Q: What does DFT (r2SCAN) give for ordered CdSnS₁.₅Se₀.₅ [No. 160] (keeping the Pb₂Sn₂S₃Se lattice)?
A: The calculated Eg (direct) is 0.822 eV.

Q: What does r²SCAN+rVV10 give for AlCdSbS [No. 160]?
A: The calculated Eg (direct) is 0.602 eV.

Task: estimate the DFT (PBEsol) result for ordered In₀.₄Al₀.₆P₀.₄As₀.₆ [No. 160].
Answer: calculated Eg (direct) 0.815 eV

Q: What does DD-RSH-CAM give for SnMoO₄ [No. 198] ((001)-plane biaxial strain: -1.5%)?
A: The calculated Eg (direct) is 4.689 eV.

Task: estimate the hybrid DFT (HSE06) result for ordered Si₀.₅Sn₀.₅ [No. 24].
Answer: calculated Eg (direct) 0.787 eV

Q: What does HISS give for Ga6AlP3As4 [R3m]?
A: The calculated Eg (direct) is 2.130 eV.

Q: What does hybrid DFT (HSE06) give for ordered Cd₀.₈Mg₀.₂S₀.₈Se₀.₂ [No. 160] ((112̄0)-plane biaxial strain: +1.6%)?
A: The calculated Eg (direct) is 1.685 eV.

Task: estimate the HSE06+D3(BJ) result for ordered Ge₀.₅Si₀.₅C [No. 187].
Answer: calculated Eg (direct) 2.341 eV

Task: estimate the vdW-DF result for pyrochlore Sc2Si2O7 [Fd-3m] (at 8 GPa).
Answer: calculated Eg (direct) 3.864 eV

Task: estimate the hybrid DFT (HSE06) result for HfSn2GeO8 [Cmm2].
Answer: calculated Eg (direct) 3.672 eV

Task: estimate the hybrid DFT (HSE06) result for InLuYF₇ [No. 38] (keeping the LuScInF₇ lattice).
Answer: calculated Eg (direct) 5.333 eV

Q: What does DFT (LDA) give for AlGa₂B₃N₂P₄ [No. 8] ((001)-plane biaxial strain: +0.75%) (remark: doubtful: the gap is so narrow that the bands may be crossed or inverted)?
A: The calculated Eg (direct) is 0.089 eV.

Q: What does TASK give for MgZnCd2Te4 [Cm] (+3% biaxial strain in the (010) plane)?
A: The calculated Eg (direct) is 2.084 eV.

Q: What does r²SCAN50+SOC give for ordered Cd₀.₆Hg₀.₄S₀.₂Te₀.₈ [No. 160]?
A: The calculated Eg (direct) is 2.373 eV.

Q: What does hybrid DFT (HSE06) give for ordered Mg₀.₂₅Cd₀.₇₅S [No. 160] (-4.5% biaxial strain in (101̄0), no Poisson relaxation)?
A: The calculated Eg (direct) is 2.580 eV, the strain energy per atom is 45.61 meV atom⁻¹ and the direction-averaged in-plane stress σip (positive for tension) is -7.122 GPa.

Task: estimate the hybrid DFT (HSE06) result for AgCuBeGeTe₄ [No. 82] (remark: doubtful).
Answer: calculated Eg (direct) 0.278 eV

Q: What does DFT (PBEsol) give for ordered VCoSi₀.₂₅Ge₀.₇₅ [No. 215] (external pressure of 4 GPa)?
A: The calculated Eg (direct) is 0.979 eV.

Q: What does revM06 give for HgF [No. 139] (external pressure of 8 GPa)?
A: The calculated Eg (direct) is 5.265 eV.

Q: What does GW (G0W0@HSE06) give for LaRbSe₂ [No. 164]?
A: The calculated Eg (direct) is 4.159 eV.

Q: What does DFT (LDA) give for GaCdInF₆ [No. 149] (+3.6% biaxial strain in (0001), no Poisson relaxation)?
A: The calculated Eg (direct) is 2.871 eV.

Q: What does GW (G0W0@HSE06) give for Zr₃N₄ [No. 166] ((0001)-plane biaxial strain: -1.6%)?
A: The calculated Eg (direct) is 1.955 eV.
When unstrained Zr3N4 (cubic (c-Zr3N4), I-43d) is measured, the band gap is 1.6 eV.

Q: What does hybrid DFT (HSE06) give for NaSrZnBi [F-43m]?
A: The calculated Eg (direct) is 0.408 eV and the directionally averaged hole effective mass (harmonic mean) is 0.201 m0.

Q: What does hybrid DFT (HSE06) give for rock-salt CaO (shear strain of +5.4% between the [110] and [001] directions)?
A: The calculated Eg (direct) is 5.622 eV, the strain energy per atom is 10.18 meV atom⁻¹ and the shear component of the stress tensor is 4.377 GPa.
In the lab, unstrained CaO (NaCl structure, Fm-3m) shows a smallest direct gap of 6.88 eV (2 K, at X).

Task: estimate the HSE06+D3(BJ) result for BiMgSbF₁₂ [No. 1] ((001)-plane biaxial strain: +3%).
Answer: calculated Eg (direct) 5.264 eV, strain energy per atom 4.009 meV atom⁻¹ and direction-averaged in-plane stress σip (positive for tension) 1.492 GPa

Task: estimate the hybrid DFT (HSE06) result for LiC₂HO₂ [No. 2] (remark: doubtful: the step to a band edge, which was taken from another method's bands, may not hold here).
Answer: calculated Eg (direct) 4.680 eV

Task: estimate the DFT (r2SCAN) result for Au₃CsS₂ [No. 164].
Answer: calculated Eg (direct) 2.541 eV

Q: What does hybrid DFT (HSE06) give for SiC₂N₄ [No. 224]?
A: The calculated Eg (direct) is 5.586 eV.

Q: What does hybrid DFT (HSE06) give for ordered Cd₃BeSe₂.₅Te₁.₅ [No. 156]?
A: The calculated Eg (direct) is 0.943 eV and the directionally averaged hole effective mass (harmonic mean) is 0.331 m0.

Q: What does GW (G0W0@HSE06) give for AgGaTe2 [I-42d] (-2.25% uniaxial strain along [110], other dimensions held)?
A: The calculated Eg (direct) is 1.508 eV.
Experiment gives unstrained AgGaTe2 (chalcopyrite, I-42d) a band gap of 1.32 eV (direct).

Task: estimate the evGW@r²SCAN result for Zn₃Se₂Te [No. 25].
Answer: calculated Eg (direct) 2.452 eV

Task: estimate the GLLB-SC result for CaC2-type BaO₂ (shear strain of +3% between the [001] and [110] directions).
Answer: calculated Eg (direct) 5.363 eV

Task: estimate the DFT (r2SCAN) result for PbCs₂Br₄ [No. 12] ((010)-plane biaxial strain: +1%).
Answer: calculated Eg (direct) 3.459 eV